* HfV4Mo (#216): DFT-r2SCAN unscreened free-electron (Drude) plasma energy 3.00 eV, lowest plasmon excitation energy 10.13 eV, solar-weighted absorptance of an optically thick sample 37 %, luminous transmittance T_lum for a 10 nm thin film 11 %, absorptive part ε_2 of the interband dielectric function averaged from 800 to 2500 nm 47